Computed values

B2 rhodium aluminide, Pb_Rh, 1 in 16 | HSE | density of states within about 0.4 eV of the Fermi energy: 0.280 states/eV per atom
Mg4YPt2 [P42/mnm] | r²SCAN | density of states within about 0.4 eV of the Fermi energy: 0.490 states/eV per atom
Sc3In5 [Cmmm] | SCAN+rVV10 | density of states within about 0.4 eV of the Fermi energy: 0.576 states/eV per atom
4H-elemental silver [P63/mmc] | HSE12s | density of states within about 0.4 eV of the Fermi energy: 0.237 states/eV per atom
MgNi2AsO6 [R3], Cu_i×, 40-atom cell | MVS (remark: doubtful) | density of states within about 0.4 eV of the Fermi energy: 0.216 states/eV per atom | degree of spin polarisation around E_F: 90.39 % | net magnetic moment of the simulation cell (spin only): 13 Bohr magnetons | largest on-site spin moment: 1.572 Bohr magnetons
Ti2Mo3Si3 [C2/c], Hf_Ti, 1 in 8 | GGA-PBEsol | density of states within about 0.4 eV of the Fermi energy: 0.626 states/eV per atom
VNbCSn [P-3m1], H_i×, 32-atom cell | mBEEF | density of states within about 0.4 eV of the Fermi energy: 0.579 states/eV per atom
HfZr5C5 [P-1], V_Zr× (site 1 of 3), 33-atom cell | r2SCAN+SOC | density of states within about 0.4 eV of the Fermi energy: 0.308 states/eV per atom